DFT results

r2SCAN meta-GGA run on ReP₃ (Pnma, No. 62) finished: C11 = 455 GPa, C12 = 46.2 GPa, C13 = 114 GPa, C22 = 289 GPa, C23 = 114 GPa, C33 = 382 GPa
r2SCAN meta-GGA run on SrLaAgS₃ (Pnma, No. 62) finished: electron effective mass me* along the b direction = 0.80 m₀, me* along a = 1.8 m₀, electron effective mass along c = 2.5 m₀
r2SCAN meta-GGA run on Pd5Au2Al (I4/mmm) finished: cell volume per atom = 15.3 Å³/atom
r2SCAN+rVV10 run on C₈H₁₂CuN₆O₄ (P1̄, No. 2) finished: average Cu Bader charge = 1.14 e, average C Bader charge = 0.55 e, average O Bader charge = -0.62 e, average N Bader charge = -0.71 e, average H Bader charge = 0.10 e
r2SCAN+rVV10 run on LiInTe2 (Pna21) finished: In quadrupolar coupling constant CQ (absolute value) = 13.1 MHz, In NQR frequency ν_NQR (highest line) = 2.16 MHz
r2SCAN meta-GGA run on Ba2NiPt3Sn4 (P-4m2) finished: electron occupation of the 5s subshell per tin atom = 1.5, EF-referenced center of mass of the occupied Sn 5s partial DOS = -7.52 eV, electron occupation of the 5p subshell per tin atom = 2.9, EF-referenced center of mass of the occupied Sn 5p partial DOS = -2.99 eV
r2SCAN meta-GGA run on TiNbGe (I4/mmm, No. 139) finished: N_3d(EF) of Ti in states/(eV·Ti atom) = 0.77, N_4d(EF) of Nb in states/(eV·Nb atom) = 0.57, N_4s(EF) of Ge in states/(eV·Ge atom) = 0.007, N_4p(EF) of Ge in states/(eV·Ge atom) = 0.11
r2SCAN meta-GGA run on V₆WMn₂ (C2/m, No. 12) finished: average Bader volume per V atom = 11.6 Å3, average Bader volume per W atom = 17.8 Å3, average Bader volume per Mn atom = 13.9 Å3
r2SCAN meta-GGA run on AgZrGe₂O₇ (C2, No. 5) finished: Ag-site Vzz = -11.6 ×10²¹ V/m², Ag quadrupolar asymmetry parameter ηQ = 0.15, Zr-site Vzz = 6.52 ×10²¹ V/m², Zr quadrupolar asymmetry parameter ηQ = 0.29, Zr quadrupolar coupling constant CQ (absolute value) = 27.8 MHz, Zr NQR frequency ν_NQR (highest line) = 8.19 MHz
r2SCAN meta-GGA run on Na₂HgPdF₈ (P2/m, No. 10) finished: closest Pd–F contact distance = 1.91 Å, closest Hg–F contact distance = 2.03 Å, closest Na–F contact distance = 2.29 Å
r2SCAN meta-GGA run on YScCu₂Ga₂ (P3̄m1, No. 164) finished: G-modulus = 63.3 GPa, Young's modulus of elasticity = 156 GPa, Poisson's coefficient ν = 0.23, density = 6.24 g/cc, B = 94.4 GPa, A^U = 0.27
r2SCAN meta-GGA run on Y₂RuCu₃Ga₄ (P4̄m2, No. 115) finished: interband contribution to ε2 at 3 eV = 9.4, interband contribution to ε2 at 5 eV = 8.4
r2SCAN meta-GGA run on NASICON-type PbTi₄(PO₄)₆ finished: C11 = 120 GPa, C12 = 6.5 GPa, C13 = 59.7 GPa, C33 = 183 GPa, C44 = 66.9 GPa, C14 = -10.4 GPa
r2SCAN meta-GGA run on Na₂TlInS₄ (P2/m, No. 10) finished: cell volume per atom = 21.6 Å³/atom
r2SCAN meta-GGA run on TlH2PO4 (P21/c) finished: energy separation between the two highest valence bands = 0.00 eV
r2SCAN+U run on K₂UMoO₆ (I4/mmm, No. 139) finished: K-site Vzz = 0.152 ×10²¹ V/m², K quadrupolar asymmetry parameter ηQ = 0.00, K quadrupolar coupling constant CQ (absolute value) = 0.221 MHz, K NQR frequency ν_NQR (highest line) = 0.111 MHz, Mo-site Vzz = -7.17 ×10²¹ V/m², Mo quadrupolar asymmetry parameter ηQ = 0.00
r2SCAN+rVV10 run on CsRb2HTe (P4/mmm) finished: ab-plane effective electron mass = 0.44 m₀, electron effective mass along c = 0.43 m₀
r2SCAN meta-GGA run on SrPdAg₃ (P2₁/m, No. 11) finished: ρλ product along the least favorable axis = 23.0 ×10⁻¹⁶ Ω m²
r2SCAN meta-GGA run on Ba₂NbO₃N (Immm, No. 71) finished: conduction-band effective mass = 0.29 m₀
r2SCAN+U run on CoTi(PO₄)₂ (P1̄, No. 2) finished: G-modulus = 47.4 GPa, Young's modulus of elasticity = 113 GPa, Poisson's coefficient ν = 0.19, density = 3.53 g/cc, B = 59.5 GPa, A^U = 0.46
r2SCAN+rVV10 run on Na₃NdTm₂Se₆ (C2/m, No. 12) finished: m*h,b = 0.60 m₀, hole effective mass along the a axis = 0.60 m₀, hole effective mass mh* normal to the (001) plane = 2.4 m₀
r2SCAN meta-GGA run on U₂As (P2₁/m, No. 11) finished: electron occupation of the 6d subshell per uranium atom = 2.6, electron occupation of the 5f subshell per uranium atom = 3.1, EF-referenced center of mass of the occupied U 5f partial DOS = -0.87 eV, electron occupation of the 4s subshell per arsenic atom = 1.3, EF-referenced center of mass of the occupied As 4s partial DOS = -11.19 eV, electron occupation of the 4p subshell per arsenic atom = 3.2
r2SCAN meta-GGA run on D022 NbPd₃ (I4/mmm, No. 139) finished: average Nb Bader charge = 1.50 e, average Pd Bader charge = -0.50 e
HSE06 hybrid DFT run on LiSn(NH₂)₃ (P2₁/c, No. 14) finished: theoretical E_gap = 3.72 eV
r2SCAN meta-GGA run on Ti₃VGe₂C₂ (P3m1, No. 156) finished: relative change in magnetic moment per unit volumetric strain, (dM/M)/(dV/V) = 3.93, B = 171 GPa
r2SCAN meta-GGA run on Hf₂AlGe₄ (P4̄m2, No. 115) finished: average Hf Bader charge = 1.51 e, average Al Bader charge = 1.49 e, average Ge Bader charge = -1.13 e
r2SCAN meta-GGA run on Hf₅Zn₄Al (P4/mmm, No. 123) finished: electron occupation of the 5d subshell per hafnium atom = 3.5, EF-referenced center of mass of the occupied Hf 5d partial DOS = -2.23 eV, electron occupation of the 3d subshell per zinc atom = 9.9, EF-referenced center of mass of the occupied Zn 3d partial DOS = -7.66 eV, electron occupation of the 3p subshell per aluminum atom = 2.3, EF-referenced center of mass of the occupied Al 3p partial DOS = -3.25 eV
r2SCAN meta-GGA run on Cm₂Zr₂O₇ (Fd3̄m, No. 227) finished: net magnetisation = 0.00 μB per formula unit
r2SCAN+rVV10 shifted to the HSE06 gap run on KNa₂LaBr₆ (R3, No. 146) finished: direct absorption edge (α = 1 μm⁻¹) = 5.86 eV, theoretical onset energy in excess of the band gap Eg = 0.05 eV, direct absorption edge (α = 10 μm⁻¹) = 5.92 eV, optical absorption coefficient for vertical transitions at a wavelength of 589 nm = 0.00 per μm, ideal PCE at 0.5 μm absorber thickness (direct transitions only) = 0.0 %
r2SCAN meta-GGA run on BaSbO₃ (R3̄, No. 148) finished: electron occupation of the 2p subshell per oxygen atom = 5.1, normalized first moment of the occupied O 2p projected density of states about the VBM = -3.85 eV
r2SCAN meta-GGA run on Y₂Ru₂Ga (Immm, No. 71), recoil-free γ-ray resonance absorption by ruthenium-99 finished: Ru isomer shift relative to Ru metal = 0.07 mm/s, Ru Mössbauer quadrupole coupling constant e²qQ = -0.63 mm/s, Ru-site Vzz = -8.08 ×10²¹ V/m², Ru quadrupolar asymmetry parameter ηQ = 0.21
r2SCAN+rVV10 run on Y2S3 (C2/m) finished: B/G ratio = 1.53, longitudinal wave velocity = 5.31 km/s, transverse speed of sound = 3.14 km/s, average sound velocity = 3.48 km/s, ΘD = 352 K, amorphous limit of the lattice thermal conductivity = 0.74 W/m·K